MnTe (F-43m): calculated and measured properties

### Néel temperature
| source | value | notes |
|---|---|---|
| measured | 60 K | zincblende, approximate, thick layer |
| r2SCAN | 72 K | calculated |

### Lattice constant a
| source | value | notes |
|---|---|---|
| measured | 6.338 Å | α, zinc blende, 298 K |
| PBEsol | 6.242 Å | calculated |
| HSE06 | 6.419 Å | calculated |
| r2SCAN | 6.38 Å | calculated |